O atom occupying a grain-boundary interstice in hcp Ru, asymmetric 86° boundary, (8 -9 1 5)/(4 -3 -1 -15), MLFF-screened site, rank 136 out of 143 counting from the most stable, areal solute concentration 0.97 atoms/nm² | PBEsol (remark: not checked against measurements) | segregation energy from its most stable site in bulk Ru (negative if bound): -0.10 eV